DFT results

Ba3NbO6 (space group P1) by DFT-HSE06 -> calculated energy gap 2.4 eV
Zn3NiS5 (space group P2_1, #4) by r2SCAN+rVV10 -> largest local moment 1.36 μB, magnetization 0.00 T, energy gain of the FM state over the most stable alternative spin configuration -47 meV per magnetic atom